Simulation summary

Crystal & Space group & System & Theory & Calculated band gap [eV] & experimental value \\
\hline
SnCuO2 & P4mm & sheet, 1 layer & LDA+U & 0.0 & - \\
ScAlN2 & R-3m & - & HSE06 & 1.9 & - \\
calcium dihydride (CaH2) & Fm-3m & (110) surface, slab thickness = 17.1 Å & HSE06 & 1.4 & - \\
SnZrO4 & Pmma & - & PBE0@PBE & 5.4 & - \\
alpha-gallia(0001) surface & - & slab thickness = 6.7 Å & HSE06@PBE & 4.7 & bulk Ga2O3 (α, corundum, R-3c): band gap = 5.1 eV \\
Al3Pt2Pd2Ge & P1 & - & PBEsol & 0.0 & - \\
potassium iodide (KI) & - & (001) surface slab, ~10 Å thick, outermost K replaced by Cs & r2SCAN+D4 & 4.4 & - \\
AlInS3 & Cm & - & HSE06@PBE & 2.5 & - \\